DFT results

r²SCAN+rVV10 run on H2NTl (#11), ε_biax = +0.5% in the (001) plane finished: electron band mass = 0.33 m_e